Calculated properties

formula; symmetry; system; theory; remark; result
Se-site Ge in free-standing 1T-PtSe2 single layer; -; -; r2SCAN+rVV10+SOC; "an unsure charge correction; such values missed their lab check"; "transition level above valence band (-1/-2) 2.03 eV; transition level below conduction band (-1/-2) -0.64 eV; transition level relative to the vacuum level (-1/-2) -3.72 eV"
zinc blende SiC; -; Ti interstitial (Ti_i); r2SCAN with HSE06 band edges; "a lower state may be missing; less sure for a partly filled d or f shell"; "transition level above valence band (+2/+1) 1.75 eV; transition level below conduction band (+2/+1) 0.48 eV; transition level above valence band (+1/0) 2.17 eV; transition level below conduction band (+1/0) 0.06 eV"
monoclinic As2Se3; P2_1/c; Na on the As site (Na_As), 4e position, CN = 3 (Se), average neighbour distance 2.42 Å; HSE06; -; "transition level above valence band (+2/0) 0.53 eV; transition level below conduction band (+2/0) 1.53 eV; transition level above valence band (0/-2) 1.37 eV; transition level below conduction band (0/-2) 0.69 eV"
w-AlN; -; Fe interstitial (Fe_i); r2SCAN with HSE06 band edges; "a lower state may be missing; less sure for a partly filled d or f shell; an unsure finite-size correction; the host's gap may be too narrow"; "transition level above valence band (+3/+2) 0.45 eV; transition level below conduction band (+3/+2) 5.15 eV"